Simulation summary

Calculations on a surface Cu atom (bonded to H and 8 Cu, and to Si of the adsorbate; 0.1 Å above the adsorbate-free surface's top heavy atom) beside reacted SiH2I2 (split into SiH2 (on Cu) and 2 × I (on Cu)) on pristine copper (100) substrate (coverage 0.99 per nm²) with r2SCAN on r2SCAN+rVV10 geometries (remark: other products may be lower) yield a Bader charge of Cu (ground state) of 0.06 e and a Bader charge of Cu (with the core hole, counting its charge) of 0.56 e.